We ran DFT (r2SCAN) on a (110) film of Y2CuGa (about 7 Å thick, with In for the outermost Ga) (remark: doubtful) and found that its density of electronic states g(E) within roughly 0.2 eV on either side of the Fermi level is 0.552 states/eV per atom.
When the tetragonal Nb4RhTi4 (110) surface (space group No. 139) (film thickness 13.6 Å) is calculated with DFT-PBEsol, the density of electronic states g(E) within roughly 0.2 eV on either side of the Fermi level is 1.345 states/eV per atom.
When the (110) surface of ScZrRu2 (space group Fm-3m) (9.0 Å film) is calculated with DFT (r2SCAN), the E_vac − EF is 4.12 eV.
When a neutral S self-interstitial in rhombohedral CdS3Zn2 (space group No. 160) (24-atom supercell) is calculated with GW (G₀W₀@PBEsol), the theoretical largest energy gap near the Fermi level is 2.101 eV and the theoretical energy separation between the highest filled and lowest empty states is 2.101 eV.
We ran r2SCAN+SOC on neutral Zr on the Zn site in tetragonal Sc2ZnZr (space group No. 123) (32-atom cell, chemical potentials of the pure elements) (remark: doubtful: it includes the strain energy of another functional's geometry) and found that its E_form is 2.45 eV.
When Ni incorporated on the Co sublattice (6-fold site) in hexagonal Al5Co2 (space group No. 194) (1 of 8 replaced) is calculated with r2SCAN+rVV10, the energy of substitution is -0.23 eV.
We ran evGW0@r2SCAN on monoclinic Ca2O12SeSn2Te (space group No. 5) and found that its theoretical energy band gap is 5.20 eV.
When the orthorhombic FeNi4Pt3 (010) surface (space group No. 71) (film thickness 5.6 Å) is calculated with DFT-PBEsol, the E_vac − EF is 5.26 eV.
We ran hybrid DFT (HSE06) on triclinic CdHf5Si4 (space group No. 1) (near pair) and found that its density of electronic states g(E) within roughly 0.4 eV on either side of the Fermi level is 0.364 states/eV per atom.
We ran DFT (r2SCAN) on Hf incorporated on the Y sublattice in monoclinic Ag6MgY (space group No. 12) (1 of 4 replaced) and found that its energy of substitution is 0.99 eV.
We ran DFT-PBEsol on rhombohedral Au6GaZn8 (space group No. 148) (remark: without LO-TO splitting) and found that its highest phonon wavenumber at q = 0 (without LO–TO splitting) is 205 cm-1.
We ran r2SCAN+rVV10+SOC on La incorporated on the Sr sublattice in monoclinic PPt3Sr (space group No. 12) (1 of 6 replaced) (remark: doubtful: the cells may differ in a second way, such as a distortion that only some of them made, so their differences needn't come from the stated change) and found that its density of electronic states g(E) within roughly 0.4 eV on either side of the Fermi level is 0.380 states/eV per atom.
When the cubic AsBiPd (001) surface (space group No. 198) (film thickness 12.7 Å) is calculated with PET-MAD-S 1.6 (machine-learned potential), the E_surf is 0.63 J m⁻².
We ran DFT (r2SCAN) on rhombohedral Al3GaMn3O12Y (space group No. 148) (remark: not the ground state) and found that its net magnetic moment μ is 0.60 μB/atom.
When the (11-20) surface of Mg2Pb3S4Se (space group R-3m) (4.0 Å film) is calculated with hybrid DFT (HSE06), the E_surf is 0.16 J m⁻².
We ran hybrid DFT (HSE06) on Ca5PdGa2 (space group Fmmm) (remark: doubtful: it relaxed to a cell whose proportions differ from the given one's by over 8%) and found that its density of electronic states g(E) within roughly 0.4 eV on either side of the Fermi level is 0.582 states/eV per atom.